Relaxed structures from a DFT study of a free-standing 1.43 nm thick (112) film of Pt2Si (I4/mmm); 7 atomic layers

They can include metastable forms, forms that only their symmetry keeps from distorting, and reference structures, such as a clean host or a free molecule. Many lattices were held, and may come from another functional.

A film (14 Pt and 7 Si atoms), relaxed in PBEsol:
21
Lattice="4.0832 0 0 0 5.5815 0 0 0 27.2" pbc="T T F"
Si 0.432 0 7.532
Pt 2.473 1.34 7.679
Pt 2.473 4.242 7.679
Pt 0.425 1.404 9.612
Si 2.468 2.791 9.56
Pt 0.425 4.177 9.612
Si 0.414 0 11.575
Pt 2.456 1.394 11.605
Pt 2.456 4.187 11.605
Pt 0.403 1.397 13.6
Si 2.444 2.791 13.6
Pt 0.403 4.185 13.6
Si 0.391 0 15.625
Pt 2.433 1.394 15.595
Pt 2.433 4.187 15.595
Pt 0.38 1.404 17.588
Si 2.42 2.791 17.64
Pt 0.38 4.177 17.588
Pt 2.415 1.34 19.521
Pt 2.415 4.242 19.521
Si 0.373 0 19.668

A film (14 Pt and 7 Si atoms), relaxed in r2SCAN:
21
Lattice="4.0832 0 0 0 5.5815 0 0 0 27.2" pbc="T T F"
Si 0.423 0 7.503
Pt 2.465 1.345 7.628
Pt 2.465 4.236 7.628
Si 2.46 2.791 9.524
Pt 0.418 1.403 9.586
Pt 0.418 4.178 9.586
Si 0.411 0 11.562
Pt 2.452 1.397 11.59
Pt 2.452 4.185 11.59
Pt 0.403 1.395 13.6
Si 2.444 2.791 13.6
Pt 0.403 4.186 13.6
Si 0.395 0 15.638
Pt 2.436 1.397 15.61
Pt 2.436 4.185 15.61
Pt 0.387 1.403 17.614
Pt 0.387 4.178 17.614
Si 2.429 2.791 17.676
Pt 2.424 1.345 19.572
Pt 2.424 4.236 19.572
Si 0.382 0 19.697
